rev-vdW-DF2 run on CH3O* on tmm-precovered Ru(0001) (2.9 tmm/nm²), 1.02 nm² cell, tmm: trimethylenemethane (remark: this method missed its lab check on clean surfaces) finished: formation energy referenced to gas-phase CH4, H2O and H2 = 0.83 eV, ΔE_ads relative to the clean surface (positive = weaker adsorption) = 0.49 eV
r²SCAN+rVV10//rev-vdW-DF2 run on AlH3Cl adsorbed on Al/Cu-terminated η2-CuAl(001) (axes b < c < a) (remark: the same calculation in rev-vdW-DF2 missed its lab check) finished: E_form (ref. Al(s), HCl(g), H2(g)) = -3.00 eV
ωB97M-V//ωB97X-D3(BJ) run on gas-phase dissociation CrO2(OiPr)2⁻ → CrO2(OiPr) + OiPr⁻ (remark: not checked against measurements; the double hybrid and the other functionals disagree) finished: D(0 K) = 4.02 eV
DFT-r2SCAN run on amorphous indium gallium oxide with an atomic In:Ga ratio of 1:2, In atom (bonded to 6 O; 3.75 Å from the defect) at interstitial H (charge +1; as a hydroxyl; nearest metals Ga at 2.5 Å, Ga at 2.7 Å, Ga at 2.7 Å, In at 2.7 Å and Ga at 3.3 Å) (remark: not checked against measurements; a learned potential made the glass; without the cell's charged background, about 0.2 eV higher per unit of positive charge; with the core hole its sign may differ) finished: initial-state indium 1s core-electron binding energy minus its mean value in the film without defects = -0.01 eV, initial-state indium 1s core-electron binding energy minus that of the same atom without the defect = 0.08 eV
DFT-r2SCAN run on excess chlorine atom in a-Ta75Si25, ground-state site, average across supercells (remark: a most stable site has a host atom moved to another place, and a lower one may have been missed; a learned potential made the glass) finished: closest host-atom distance from Cl = 2.38 Å, coordination number of Cl = 6.3
optB88-vdW//rev-vdW-DF2 run on the reaction Ni(tmeda)Cl2* → NiCl2* + tmeda* on Ni/Si-terminated NiSi(111) precovered with 5.2 Cl per nm², 1.54 nm² cell, tmeda: tetramethylethylenediamine (remark: the same calculation in rev-vdW-DF2 missed its lab check on clean surfaces' barriers; the layer rearranges into a higher form than its reference, and a lower one may exist; the search may have missed a lower arrangement of the layer; the path may rise further; only an estimate, as no saddle converged) finished: activation energy from the adsorbed reactant = 0.17 eV
DFT-PBEsol run on diffusion of Re along the Σ9 (221)[1-10] symmetric tilt grain boundary of fcc Ir (remark: the same calculation in r2SCAN missed its lab check) finished: energy of substitutional Re above the most favourable Re configuration there = 0.00 eV, ΔE(Re_Ir–V_Ir) vs. the lowest-energy Re configuration there = 1.64 eV, excess energy of interstitial or interstitialcy Re over the most favorable Re state there = 2.96 eV
r²SCAN+rVV10 run on Ruddlesden-Popper Sr4Hf3O10, (001) film at +2% biaxial strain, space group P21/c (remark: not checked against measurements; the Ruddlesden-Popper cell can't hold tilts that may lower it) finished: ⟨Sr–X⟩ bond length = 2.681 Å, shortest Sr–X bond (X = any bonded atom) = 2.406 Å, CN_eff(Sr) = 7.5, maximum displacement d_max of Sr from its ideal site = 0.14 Å, ⟨Hf–X⟩ bond length = 2.090 Å, shortest Hf–X bond (X = any bonded atom) = 2.050 Å